Simulation summary

compound, system, method, remark, average length of the stretching bonds [Å]
"hydroxylated α-cristobalite SiO2(101) (single silanols, 4.9 OH/nm²)", "band of the O-H stretch of weakly hydrogen-bonded OH bonded to Si and Zn (one mode per cell) at the reacting site after the step Zn-O-H* + Hf(NMe2)4 → Zn-O-Hf(NMe2)3* + HNMe2 (earlier: ZnMe2 binds at O-H and loses Me as CH4, then H2O replaces the grafted group's Me with OH, releasing CH4), in-plane cell area of 1.6 nm²", DFT (PBEsol), the product may have lower forms, 0.987